Ag6Ga5 (C2/m) by r2SCAN → formation energy per atom 0.09 eV per atom
Er5Sb3 (Pnma) by r²SCAN+rVV10 → formation energy per atom -1.07 eV per atom
NiFe2Br8 (C2/m) by r²SCAN+U+rVV10 → formation energy per atom -0.60 eV per atom
Sc2Rh4GeSi (Amm2) by r2SCAN → formation energy per atom -0.95 eV per atom
C15H16O4S (P-1) by r²SCAN+rVV10 → formation energy per atom -0.22 eV per atom
MgHfIrAl (F-43m) by r2SCAN → formation energy per atom -0.71 eV per atom
LaSi3 (Cmcm) by r2SCAN → formation energy per atom -0.31 eV per atom
Mn4PaSnS8 (R3m) by r2SCAN → formation energy per atom -1.11 eV per atom
AgCd2PaO6 (C2/m) by r2SCAN → formation energy per atom -1.83 eV per atom
C2H2N4O2 (P2_1/c) by r²SCAN+rVV10 → formation energy per atom -0.05 eV per atom
La4CuZn3 (P4/mmm) by r2SCAN → formation energy per atom -0.27 eV per atom
K2MgUTe4 (P2/m) by r²SCAN+rVV10 → formation energy per atom -1.16 eV per atom